Simulation summary

compound	space group	system	functional	remark	result
Ge	Fd-3m	1/6[11-2](111) slip, glide set, n-type, free carriers 10×10²⁰ /cm³	r2SCAN	not checked against measurements	γus (normal relaxation only) 1687 mJ/m²; u_max/u_slip on the γ-line, with relaxation only perpendicular to the slip plane 0.5; τ_max (relaxed only along the normal) 23.86 GPa; GSFE at full slip (normal relaxation only) 66.5 mJ/m²
Si	Fd-3m	1/2[1-10](111) slip, shuffle plane, n-type with a carrier density of 10×10²⁰ cm⁻³	PBEsol on r2SCAN geometries	not checked against measurements	unstable stacking fault energy γ_usf with in-plane relaxation also allowed 1221 mJ/m²
ZnS	F-43m	1/2[1-10](111) slip, shuffle-set slip, 10×10²⁰ valence-band holes per cubic centimeter	LDA on r2SCAN geometries	not checked against measurements	γus (normal relaxation only) 972 mJ/m²
SiC	P6_3mc	1/3[-1-123](11-22) slip, interplanar spacing 0.99 Å at the slip plane	HSE06 on r2SCAN geometries	not checked against measurements	unstable stacking fault energy γ_usf with in-plane relaxation also allowed 5217 mJ/m²
InP	P6_3mc	1/3[-12-10](10-10) slip, glide between the more closely spaced pair of atomic layers, 1.20 Å apart	PBEsol on r2SCAN geometries	not checked against measurements	unstable stacking fault energy γ_usf with in-plane relaxation also allowed 1502 mJ/m²